Simulation summary

zinc-blende ZnS in F-43m, No. 216, substitutional Re on the Zn site, 6.25% Re substitution | PBEsol | net μ_spin per cell: 1 Bohr magnetons | largest local spin magnetic moment μ_spin: 0.397 Bohr magnetons
(11-20) RbK₂I₃ surface in P-3m1, No. 164, 12.6 Å thick film | PET-MAD-S 1.6 (machine-learned potential) | specific surface energy: 0.20 J/m²
Ag₃Hg₂In₃Te₂Se₆ in P1, No. 1 | rMS-RPBEl | theoretical bandgap: 0.00 eV
Ba₃V₂O₃S₄ in P6₃, No. 173 | TM | mean density of states in a window of roughly ±0.4 eV centred on EF: 0.201 states/eV per atom | spin polarization near EF: 82.90 % | largest local spin magnetic moment μ_spin: 1.747 Bohr magnetons
Sc5TiRu6 in Cmmm, neutral Ru-on-Sc antisite (site 3 of 3), 36-atom cell | PBEsol | mean density of states in a window of roughly ±0.4 eV centred on EF: 0.741 states/eV per atom
chalcopyrite zinc tin diarsenide, substitutional Ti on the Sn site, 1/8 substitution | PBEsol | energy of substitution: -0.08 eV
(11-20) SrIrZnSn surface in R3m, No. 160, 8.8 Å thick film | optB86b-vdW | theoretical bandgap: 0.00 eV
chalcopyrite-type CuPN₂, substitutional Se on the N site, 1/20 substitution | PBEsol | energy of substitution: 4.09 eV